DFT results

At the r2SCAN+D4 level, LiAlGe2Se4 [No. 14] shows a calculated band-gap energy of 1.98 eV.
According to DFT (r2SCAN), CaHf2B6 [No. 191] has a calculated band-gap energy of 0.00 eV.
At the DFT (r2SCAN) level, Rh2CuGa4 [No. 160] shows a calculated band-gap energy of 0.00 eV.
According to DFT (r2SCAN), Ca3Gd9Al13Si7O44N4 [No. 5] has a calculated band-gap energy of 3.48 eV.
At the hybrid DFT (HSE06) level, MgCd2BeTe4 [No. 82] shows a calculated band-gap energy of 2.48 eV.
According to hybrid DFT (HSE06), Bi2Cd3OF10 [No. 6] has a calculated band-gap energy of 3.49 eV.
According to r2SCAN+rVV10, SrZrRu3Sn2 [No. 129] has a calculated band-gap energy of 0.00 eV.
At the hybrid DFT (HSE06) level, InAl2Sb3 [No. 36] shows a calculated band-gap energy of 1.25 eV.
At the hybrid DFT (HSE06) level, CdTa2O6 [P-31m] shows a calculated band-gap energy of 5.05 eV.
At the DFT (r2SCAN) level, MgTi36InSi16N18 [No. 38] shows a calculated band-gap energy of 0.00 eV.
According to hybrid DFT (HSE06), Ba3Hf3O6(BO3)2 [No. 189] has a calculated band-gap energy of 5.30 eV.
At the G0W0 with spin-orbit coupling level, Zn24Se6S17 [Pm] shows a calculated band-gap energy of 3.03 eV.